Simulation summary

At the r2SCAN+rVV10 level, Co2TcTe4 in C2/m shows a ρ of 7.36 g cm⁻³, an energy relative to the most stable decomposition products of 166 meV/atom, an E_coh per atom of 3.85 eV per atom and a DOS at the Fermi level of 0.40 per eV per atom.

According to r2SCANh, monoclinic NiVO4 in C2/m (remark: the magnetic order is undecided) has a magnetization M of 0.17 μ_B/atom.